| Crystal | Symmetry | Case | Theory | Remark | Highest Γ-point phonon frequency [cm^-1] |
|---|---|---|---|---|---|
| BaZnAl3 | I4mm | - | MACE-MPA-0 (machine-learned potential) | without LO-TO splitting | 272 |
| SnLiRbCl₆ | P312, trigonal | -1.6% biaxial strain in the (0001) plane | r2SCAN meta-GGA | without LO-TO splitting | 327 |
| GaPbTlF₆ | P3, trigonal | - | DFT (PBEsol) | without LO-TO splitting | 499 |
| Hf2CO | I41/amd | - | DFT (PBEsol) | without LO-TO splitting | 660 |